hexagonal MnMoN2 (P-6m2) (at 3 GPa) was studied in HSE06, where its magnetization M equals 0.00 μ_B/atom.